Calculations on rhombohedral As8Te9 [R-3m] with r²SCAN+D3(BJ) yield a density of states within about 0.4 eV of the Fermi level of 0.158 states/eV per atom.
With PBEsol, we obtain for cubic Bi3Sr4 [I-43d] (remark: doubtful) a density of states within about 0.4 eV of the Fermi level of 0.561 states/eV per atom.
Calculations on tetragonal Al2Mo [I4_1/amd] with r²SCAN+rVV10 (remark: doubtful: the average over energy may be far from the value at the Fermi level itself, and can even change the other way) yield a density of states within about 0.4 eV of the Fermi level of 0.698 states/eV per atom.
Calculations on hexagonal Ni12Y2As7 [P-6] with PBEsol yield a density of states within about 0.4 eV of the Fermi level of 0.598 states/eV per atom.
With AM05, we obtain for orthorhombic ordered Pt2Ge0.75Si0.25 [Pmm2] a density of states within about 0.4 eV of the Fermi level of 0.388 states/eV per atom.
Calculations on monoclinic AlB6N4As3 [Cm] (lattice parameters set to AlB6N4P3 values) with PBEsol yield a density of states within about 0.4 eV of the Fermi level of 0.092 states/eV per atom.
With LDA, we obtain for cubic AgRuO3 [Fd-3m] a density of states within about 0.4 eV of the Fermi level of 0.768 states/eV per atom.
With BLYP, we obtain for δ-MoN [P63mc] a density of states within about 0.4 eV of the Fermi level of 0.405 states/eV per atom.
With PBE+D3(BJ), we obtain for trigonal ReMoW2Se8 [P3m1] (under 8 GPa) a density of states within about 0.4 eV of the Fermi level of 0.237 states/eV per atom and a largest spin moment on one atom of 0.000 μB.
Calculations on V2WMoS8 [P-6m2] with PBE yield a density of states within about 0.4 eV of the Fermi level of 0.256 states/eV per atom, a spin polarisation near the Fermi level of -23.72 % and a largest spin moment on one atom of 1.035 μB.
Calculations on monoclinic Zr2Hf5N7 [C2/m] (under biaxial strain of +2% in the (010) plane, other dimensions fixed) with PBE yield a density of states within about 0.4 eV of the Fermi level of 0.322 states/eV per atom, an energy relative to the unstrained cell of 16.83 meV/atom and a mean in-plane stress, positive in tension of 11.29 GPa.
Calculations on trigonal Sb3B5N8 [P3m1] (lattice parameters set to Al3B5N8 values) with vdW-DF yield a density of states within about 0.4 eV of the Fermi level of 0.143 states/eV per atom.
Calculations on monoclinic Mo3NbN4 [C2/m] with LDA yield a density of states within about 0.4 eV of the Fermi level of 0.448 states/eV per atom.
Calculations on monoclinic ordered ScTa0.5Nb0.5Ru2Si2 [Pm] (under +2.25% shear between [001] and [100]) with SCAN yield a density of states within about 0.4 eV of the Fermi level of 0.474 states/eV per atom.
Calculations on monoclinic W3Ti3C5 [Cm] with PBEsol yield a density of states within about 0.4 eV of the Fermi level of 0.358 states/eV per atom.
Calculations on tetragonal Ni4CoSi10 [I4/m] (under +1.5% shear between [001] and [100]) with PBEsol yield a density of states within about 0.4 eV of the Fermi level of 0.234 states/eV per atom, an energy relative to the unstrained cell of 1.066 meV/atom and a shear stress of 1.714 GPa.